DFT results

* Al1 K1 Te2 (I4/mcm, No. 140), under biaxial strain of +2% in the (001) plane, other dimensions fixed: PBE+D3(BJ) theoretical lowest direct bandgap 1.772 eV
* Na1 O2 S1 Ta1 (P4/mmm, No. 123): HSE06@PBE theoretical lowest direct bandgap 2.603 eV
* HfSnO4 (Pmn21), at 20 GPa: revTPSS theoretical lowest direct bandgap 3.578 eV
* calcium orthoplumbate (Pbam, No. 55): HSE06@PBE theoretical lowest direct bandgap 2.992 eV